Computed values

compound	case	method	remark	result
H interstitial defect in a low-density amorphous InGaZnO₄ network (4.75 g cm⁻³)	structure 4, 168 atoms per cell	DD-PBE0 + transition-state theory with r²SCAN prefactors	a learned potential made the glass; the activation energy is too high, to judge by measurements	common logarithm of the defect's diffusion coefficient in cm² s⁻¹, charge state +1, 100 °C -21.0; common logarithm of the defect's diffusion coefficient in cm² s⁻¹, charge state +1, 200 °C -16.8; common logarithm of the defect's diffusion coefficient in cm² s⁻¹, charge state +1, 300 °C -14.1; common logarithm of the defect's diffusion coefficient in cm² s⁻¹, charge state +1, 400 °C -12.2
the reaction SiIN(CH3)2* → SiN(CH3)2* + I* on Si-terminated tetragonal WSi2(112)	-	harmonic transition-state theory on RPBE//rev-vdW-DF2	-	log10(k_f/s⁻¹) at 200 °C 11.7; log10(k_f/s⁻¹) at 300 °C 11.8; log10(k_f/s⁻¹) at 400 °C 11.9; log10 of the reverse rate constant in s⁻¹ at 300 °C, per site at unit coverages 8.7
the reaction RuO(cymene)* → RuO* + cymene* on Ru(0001)	cymene: p-cymene	optB88-vdW//rev-vdW-DF2	the same calculation in rev-vdW-DF2 missed its lab check; only an estimate, as no saddle converged	activation barrier relative to the adsorbed reactant 1.34 eV
amorphous Ga-Zn oxide (Ga:Zn = 1:2)	Zn atom (bonded to 4 O; 3.96 Å from the defect) at an O vacancy holding two H (charge 0; as two H on metals; the missing O was bonded to 2 Ga and 1 Zn; nearest metals Ga at 1.8 Å, Zn at 2.0 Å, Zn at 2.5 Å, Zn at 2.6 Å and Zn at 3.5 Å)	r2SCAN meta-GGA	not checked against measurements; a learned potential made the glass; includes a lasting rearrangement of the glass; with the core hole its sign may differ	Zn 1s XPS binding energy shift (initial-state approximation) referenced to the mean of all Zn sites in the defect-free film -0.14 eV; initial-state Zn 1s core-level binding energy shift relative to the same atom in the defect-free structure 0.04 eV
(1̄11) face of bare monoclinic HfO₂	ordered monolayer of the phosphonic acid C11H25O3P (R-PO(OH)2 → RPO3H* + H*, R = undecyl, H* on a surface anion), packing density 2.29 molecules/nm², 1 per supercell	BEEF-vdW on rev-vdW-DF2 geometries	this kind of calculation missed its lab check; such changes were mostly too negative; protons moved, so the layer isn't quite the equation's product	ΔWF upon coating (vacuum-level offset, band bending not included) -1.25 eV
wurtzite AlN doped with 33.3% La on the cation sites	(0001) film, ε_xx = ε_yy = 0%, single SQS cell (Al₃₂La₁₆N₄₈)	DFT-LDA	the same calculation in r2SCAN+rVV10 missed its lab check	kt² 4.6 %
clean Si(001)-2x1, Ge top layer	reaction SiH3CH3(g) → SiH2CH3* + H* (dissociative adsorption) at the two atoms of one dimer (bare Ge and bare Ge), 2.36 nm² surface cell	r²SCAN+rVV10	-	transition-state interatomic distance of the Si–Ge bond made in the reaction 2.73 Å; transition-state interatomic distance of the H–Ge bond made in the reaction 1.65 Å; R(Si-H) in the transition-state geometry, bond broken 1.82 Å; lower bound on the imaginary frequency of the transition state 248 cm-1
adsorbate-free W(110) against non-crystalline Si₃N₄ with 4.3 NH₂ and 4.3 NH per square nanometre	initial uptake of (tert-butylimido)tris(dimethylamido)tantalum after the inhibitor (dimethylamino)trimethylsilane (100 Pa; a full layer wherever it stays), 10 Pa precursor partial pressure	transition-state theory on r²SCAN+rVV10 (no better than guessing on published processes)	this method missed its lab check on sticking probabilities; first steps on ideal surfaces, not a film's selectivity; one patch of a glass that a learned potential made; the slab has a lower form; this approach missed its lab check on selectivity; uptake on W(110) is rough	base-10 logarithm of the uptake rate on W(110) relative to Si₃N₄ at 150 °C -15.6; base-10 logarithm of the uptake rate on W(110) relative to Si₃N₄ at 250 °C -13.1; base-10 logarithm of the uptake rate on W(110) relative to Si₃N₄ at 350 °C -11.4
an adatom of Ti on free-standing monolayer GaS	-	HSE06 hybrid DFT	such sites, shapes and spins missed their lab check	N_↑ − N_↓ (q = +2) 2 Bohr magnetons; nearest-neighbour Ti–S distance in charge state +2 2.48 Å; h_Ti above the outer atomic plane (q = +2) 1.42 Å; net atomic charge of Ti from Bader analysis, charge state +2 1.44 e; N_↑ − N_↓ (q = +1) 3 Bohr magnetons; nearest-neighbour Ti–S distance in charge state +1 2.54 Å
a Si dangling bond (backed by two Si and one O) near the interface of HfO2/SiO2 on Si(001)	0.6 Å into the Si from interface 1, the upper (001) face of Si against SiO2, total charge 0, reaction: Si-H → H in one of that atom's back bonds	HSE06 hybrid DFT	one path at one site in one model; this method missed its lab check	forward barrier height 2.19 eV
gas-phase dissociative electron attachment e⁻ + ZrCl(NMe2) → ZrCl + NMe2⁻	-	B2GP-PLYP-D3(BJ)//ωB97X-D3(BJ)	not checked against measurements; a ground state's spin is unsure	0 K thermochemical limit for the reaction 3.72 eV
the reaction CHNH* → CNH* + H* on Rh(111)	-	RPBE//rev-vdW-DF2	not checked against measurements	ΔE_r (each adsorbed species calculated separately) -0.14 eV